First-principles data

The complex formed by aluminum-site lithium and aluminum-site germanium in aluminium nitride (charge +1, spin 1, about C1 symmetry, nucleus: Li with 4 N at 1.90 to 2.30 Å, part of the defect, 2.17 Å from the atom with the most spin) was studied in DFT-HSE06 (remark: the ground state is unsure), where its ⁷Li principal hyperfine coupling constant of smallest magnitude equals 0.09 MHz, its intermediate-magnitude principal value of the ⁷Li hyperfine tensor equals -1.56 MHz and its largest-magnitude principal value of the ⁷Li hyperfine tensor equals -5.67 MHz.

B on Si's site next to interstitial Li in alpha-quartz SiO2 (space group P3221) (charge -1, spin 1/2, about C1 symmetry, nucleus: Li with 3 O at 1.86 to 2.09 Å, 1 B at 2.42 Å and 1 Si at 2.60 Å, part of the defect, 2.6 Å from the atom with the most spin) was studied in DFT-HSE06 (remark: this charge is never the stable one), where its ⁷Li principal hyperfine coupling constant of smallest magnitude equals 41.1 MHz, its intermediate-magnitude principal value of the ⁷Li hyperfine tensor equals 41.3 MHz and its largest-magnitude principal value of the ⁷Li hyperfine tensor equals 53.7 MHz.

Cu on Zn's site next to interstitial Li in wurtzite ZnO (space group P63mc) (charge +1, spin 1/2, about C1 symmetry, nucleus: Li with 3 O at 1.87 to 1.97 Å, 1 Cu at 2.41 Å and 5 Zn at 2.41 to 2.54 Å, part of the defect, 2.41 Å from the atom with the most spin) was studied in DFT-HSE06, where its ⁷Li principal hyperfine coupling constant of smallest magnitude equals 2.29 MHz, its intermediate-magnitude principal value of the ⁷Li hyperfine tensor equals -2.55 MHz and its largest-magnitude principal value of the ⁷Li hyperfine tensor equals -2.78 MHz.